Calculated properties

| Crystal | Space group | Method | Remark | Enthalpy of mixing ΔH_mix from the Pmmn end members NaCN and NaCP [meV atom⁻¹] |
|---|---|---|---|---|
| Na4C4P3N | Fmm2 | r2SCAN | doubtful: the cell and its end members may not have kept one structure | 48.32 |